| Crystal | Case | Theory | Remark | Stable charge across the gap of amorphous La2O3 [e] |
|---|---|---|---|---|
| O vacancy in the vicinity of the a-SiO2/a-La2O3 interface | 6.0 Å from interface 1 in a-SiO2, coordinated by 2 Si | TASK | one site in one model; shallow levels aren't counted | 0.00 |